DFT results

With BEEF-vdW, we obtain for Cu2FeI4 [I-42m] a highest spin magnetic moment among all atomic sites of 3.272 μB.
With sX-LDA, we obtain for rhombohedral NiCdC2O6 [R-3] (-1% (0001) biaxial strain) a highest spin magnetic moment among all atomic sites of 1.834 μB.
Calculations on tetragonal cesium lithium manganese telluride (CsLiMnTe2) [I-4m2] with HSE06 hybrid DFT (remark: not the ground state) yield a highest spin magnetic moment among all atomic sites of 4.650 μB.
Calculations on rhombohedral sodium iron oxide (NaFeO3) [R-3c] with PBEsol+SOC (remark: not the ground state) yield a highest spin magnetic moment among all atomic sites of 2.063 μB and a maximum absolute local orbital moment of 0.003 μB.
With PBEsol+SOC, we obtain for cubic intermetallic Mn2CoAl [F-43m] (ε_[001] = -1%, uniaxial) a highest spin magnetic moment among all atomic sites of 3.050 μB and a maximum absolute local orbital moment of 0.059 μB.
Calculations on M'-type gadolinium orthotantalate (under biaxial strain of +2% in the (001) plane, other dimensions fixed) with GGA-PBEsol yield a highest spin magnetic moment among all atomic sites of 6.874 μB, an E_strained − E_unstrained of 10.09 meV per atom and a mean biaxial stress (tension positive) of 6.128 GPa.
With LDA+U, we obtain for cubic SnNi4SiO8 [F-43m] (at 2 GPa) a highest spin magnetic moment among all atomic sites of 1.738 μB.
Calculations on trigonal chromium cadmium indium fluoride (CrCdInF6) [P312] with HSE06 hybrid DFT yield a highest spin magnetic moment among all atomic sites of 2.591 μB.